First-principles data

Within r2SCAN+rVV10, the In(101)/Ti3AlN(100) interface, fit 3 is found to have a work of separation of 2.05 J/m², a shortest distance across of 2.89 Å and a contact potential of -0.158 eV.
Within r2SCAN+rVV10, the Cu(100)/Sr2Si(100) interface, fit 3 (remark: this method failed a lab check: work of separation) is found to have a work of separation of 1.30 J/m².
Within r2SCAN+rVV10, P63mc ZnO(11-20) on R-3m Ba3V2O8(0001) is found to have a work of separation of 0.805 J/m², a shortest distance across of 2.03 Å and an interface dipole of 2.61 eV.
the HgIn(11-20)/MoP(10-10) interface, fit 2 was studied in r2SCAN+rVV10, where its work of separation equals 1.34 J/m², its shortest distance across equals 2.63 Å and its contact potential equals -1.38 eV.
the RhTe(10-10)/InN(11-20) interface was studied in r2SCAN+rVV10 (remark: this method failed a lab check: work of separation), where its work of separation equals 0.714 J/m².
Within r2SCAN+rVV10, the BeTe(111)B/SrIn2P2(0001) interface is found to have a work of separation of 0.852 J/m², a shortest distance across of 2.15 Å and an interface dipole of 0.425 eV.
the MgI2(0001)/monoclinic BiVO4(010) interface was studied in r2SCAN+rVV10, where its work of separation equals 0.253 J/m², its shortest distance across equals 3.26 Å and its interface dipole equals -0.288 eV.
Within r2SCAN+rVV10, the NiB(010)/hexagonal CdS(10-10) interface (remark: this method failed a lab check: work of separation) is found to have a work of separation of 0.966 J/m².
the LiZnP(110)/Ca3AsN(001) interface, fit 2 was studied in r2SCAN+rVV10, where its work of separation equals 1.23 J/m², its shortest distance across equals 1.98 Å and its interface dipole equals 1.85 eV.
the FePt(100)/GdGaO3(001) interface was studied in r2SCAN+rVV10 (remark: this method failed a lab check: work of separation), where its work of separation equals 1.67 J/m².
Within r2SCAN+rVV10, F-43m GaSb(110) on F-43m GaN(110) is found to have a work of separation of 1.20 J/m², a shortest distance across of 2.01 Å and an interface dipole of 0.173 eV.
Within r2SCAN+rVV10, the GaP(110)/SrBi2O4(100) interface is found to have a work of separation of 0.371 J/m², a shortest distance across of 1.89 Å and an interface dipole of 1.38 eV.
the ZrPtGe(100)/CoPt(001) interface was studied in r2SCAN+rVV10, where its work of separation equals 4.64 J/m², its shortest distance across equals 2.60 Å and its contact potential equals -1.60 eV.
Within r2SCAN+rVV10, the MgO(100)/InAs(110) interface is found to have a work of separation of 0.316 J/m², a shortest distance across of 2.97 Å and an interface dipole of -0.256 eV.
the SnSe2(0001)/As2Te3(100) interface was studied in r2SCAN+rVV10, where its work of separation equals 0.216 J/m², its shortest distance across equals 3.42 Å and its interface dipole equals 0.626 eV.
the YAlO3(001)/Si(110) interface was studied in r2SCAN+rVV10, where its work of separation equals 2.16 J/m², its shortest distance across equals 1.77 Å and its interface dipole equals -2.59 eV.
the TaS2 homobilayer was studied in r2SCAN+rVV10 (remark: this method failed a lab check: work of separation), where its work of separation equals 0.348 J/m².
Within r2SCAN+rVV10, the PaAs(100)/BaMoO4(001) interface (remark: this method failed a lab check: work of separation) is found to have a work of separation of 1.61 J/m².
Within r2SCAN+rVV10, P63/mmc CaIn2P2(0001) on R-3m GaGeTe(0001) is found to have a work of separation of 0.903 J/m², a shortest distance across of 3.35 Å and an interface dipole of 0.0701 eV.
the CsGeI3(11-20)/tetragonal BaTiO3(100) interface was studied in r2SCAN+rVV10, where its work of separation equals 0.215 J/m², its shortest distance across equals 2.93 Å and its interface dipole equals -0.499 eV.
F-43m BP(110) on I-42d CdSnAs2(101) was studied in r2SCAN+rVV10, where its work of separation equals 0.561 J/m², its shortest distance across equals 2.12 Å and its interface dipole equals 0.324 eV.
Cu(111) on Ca-ended CaZrO3(010) (orthorhombic perovskite structure) was studied in r2SCAN+rVV10 (remark: this method failed a lab check: a work of adhesion's change between two substrates), where its work of separation equals 0.960 J/m², its work of adhesion (at most twice the metal's surface energy) equals 0.958 J/m² and its contact angle equals 119 degrees.
the FeAl6(001)/hexagonal MoS2(0001) interface was studied in r2SCAN+rVV10 (remark: this method failed a lab check: work of separation), where its work of separation equals 0.579 J/m².
Within r2SCAN+rVV10, the BaBiO3(111)/As2Se3(010) interface, fit 2 is found to have a work of separation of 0.598 J/m², a shortest distance across of 1.73 Å and an interface dipole of -0.617 eV.
the CoSn(10-10)/Bi2MoO6(110) interface was studied in r2SCAN+rVV10 (remark: this method failed a lab check: work of separation), where its work of separation equals 1.13 J/m².
Within r2SCAN+rVV10, the Al(111)/Li2ZrF6(10-11) interface, fit 4 (remark: this method failed a lab check: work of separation) is found to have a work of separation of 0.230 J/m².
the Ta(110)/ZnAs2(100) interface was studied in r2SCAN+rVV10 (remark: this method failed a lab check: work of separation), where its work of separation equals 2.17 J/m².
Within r2SCAN+rVV10, the Au(111)/GaSe(0001) [P63/mmc] interface (remark: this method failed a lab check: work of separation) is found to have a work of separation of 0.492 J/m².
Within r2SCAN+rVV10, the YCo5(0001)/HfSiS(001) interface is found to have a work of separation of 2.07 J/m², a shortest distance across of 2.24 Å and a contact potential of -0.831 eV.
the Ca4As2O(001)/Ca2AsI(10-14) interface was studied in r2SCAN+rVV10, where its work of separation equals 1.13 J/m², its shortest distance across equals 2.82 Å and its interface dipole equals -0.512 eV.
the Au(111)/InGaZnO4(11-20) interface was studied in r2SCAN+rVV10 (remark: this method failed a lab check: work of separation), where its work of separation equals 0.973 J/m².
the HfS3(001)/Y2O3(110) interface was studied in r2SCAN+rVV10, where its work of separation equals 0.473 J/m², its shortest distance across equals 3.00 Å and its interface dipole equals 0.0522 eV.